Calculated properties

When Rb2OsO2Br4 (space group I4/mmm) is calculated with r2SCAN+rVV10 shifted to the HSE06 gap, the energy at which direct absorption first reaches 1 per micrometre is 3.91 eV, the calculated excess of the optical onset over the energy gap is 1.03 eV, the energy at which direct absorption first reaches 10 per micrometre is 4.12 eV, the direct-transition absorption coefficient α(589 nm) is 0.00 per μm and the η$_{max}$ of an ideal 0.5 μm thick solar cell (direct transitions only) is 1.2 %.

When Cs1 O8 Re2 Tl1 (space group #164) is calculated with r2SCAN+rVV10 shifted to the HSE06 gap, the energy at which direct absorption first reaches 1 per micrometre is 4.87 eV, the calculated excess of the optical onset over the energy gap is 0.09 eV, the energy at which direct absorption first reaches 10 per micrometre is 4.88 eV, the direct-transition absorption coefficient α(589 nm) is 0.00 per μm and the η$_{max}$ of an ideal 0.5 μm thick solar cell (direct transitions only) is 0.0 %.